Computed values

orthorhombic AlTaO4 [Cmc21], +1.5% equibiaxial strain in (001) | PBEsol | total energy per atom referenced to zero strain 5.141 meV per atom | mean in-plane stress (negative in compression) 4.618 GPa
quartz (SiO2) [P3221], -1.6% equibiaxial strain in (0001) | non-SCC DFTB (tight binding) | total energy per atom referenced to zero strain 1.606 meV per atom | mean in-plane stress (negative in compression) -1.300 GPa
tetragonal MgZnO2 [P4/mmm], +3% equibiaxial strain in (001) | WC | total energy per atom referenced to zero strain 12.99 meV per atom | mean in-plane stress (negative in compression) 6.929 GPa
GeS, sheet, uniaxial Δa/a0 = -1.5%, with a the shortest lattice vector | SevenNet-0 (machine-learned potential) | total energy per atom referenced to zero strain 0.386 meV per atom | uniaxial stress (tension positive) -0.206 N/m